Calculated properties

Crystal, Space group, System, Theory, Result, lab value
NaLi2H3, P-3m1, -2% uniaxial strain along [11-20], hybrid DFT (HSE06), theoretical band-gap energy 4.73 eV, -
TaPtS4, P2/m, at 0.5 GPa, PBE+D3(BJ), V/N 18.8 Å³/atom, -
ordered KTa0.5Nb0.5O3, R3m, "+4.5% biaxial strain in the (0001) plane, other dimensions held", hybrid DFT (HSE06), theoretical smallest direct gap 4.134 eV, -
tellurium (Te), Pm-3m, -, PBE+D3, theoretical band-gap energy 0.00 eV, Te (P3121): band gap 0.33 eV (298 K)
cristobalite-type boron arsenate, -, -, GW (G0W0@PBE), theoretical band-gap energy 7.12 eV, -
ordered Sc0.25Al0.75N, Pm-3m, +1% uniaxial strain along [110], GW (G0W0@PBE), theoretical band-gap energy 3.49 eV, -
MoSTe, -, "sheet, -2% uniaxial strain along a shortest lattice vector", Stillinger-Weber (force field), elastic strain energy 3.165 meV per atom; uniaxial stress (tension positive) -1.568 N/m, -
zincblende zinc sulfide, F-43m, +1.5% uniaxial strain along [111], MS2, elastic strain energy 1.527 meV per atom; uniaxial stress (tension positive) 1.781 GPa, -
ScCu2GaO4, P-3m1, on the lattice of ScCu2InO4, DFT (r2SCAN), frequency of the lowest Γ-point optical mode (negative values denote imaginary frequencies) 59.43 cm^-1, -
SrAl2ZrO6, P-3m1, -, MACE-MPA-0 (machine-learned potential), V/N 12.4 Å³/atom, -
Mo3ReS5Se3, P3m1, -0.8% biaxial strain in the (0001) plane, PBE+D3(BJ), cell length a 3.185 Å; cell length c 24.51 Å; D_calc 6.718 g cm⁻³; average nearest-neighbor distance ⟨dNN⟩ 2.437 Å; shortest Re nearest-neighbour distance 2.388 Å; distance from Re to its farthest first-shell neighbor 2.391 Å, -
MoB2, P6/mmm, on the lattice of MnB2, DFT (PBEsol), average nearest-neighbor distance ⟨dNN⟩ 1.899 Å; ⟨d⟩ from the Mo site to its 12 NNs 2.247 Å, -